Simulation summary

crystal  space group  method  remark  result
N₂TaV  Cmc2₁, no. 36  PET-OMat-S (machine-learned potential)  -  formation energy -1.21 eV per atom
AsAu₄P₃Sr₄  Imm2, no. 44  hybrid DFT (HSE06)  doubtful: it includes the strain energy of another functional's geometry  energy of mixing from SrAuP and SrAuAs in the Cmc21 structure 1.085 meV/atom
WMn2Pt  P4/mmm  DFT (PBEsol)  -  density of states within about 0.2 eV of the Fermi level 0.779 states/eV per atom; mean Fermi velocity 3.804 10⁵ m/s; spin polarisation near the Fermi level -33.31 %; shear modulus (Hill average) 156.3 GPa; Young's modulus (Hill average) 396.9 GPa; elastic constant C11 416.4 GPa
AuCrTe₄  P2/m, no. 10  DFT (r2SCAN)  not the ground state  volume 28.7 Å³ per atom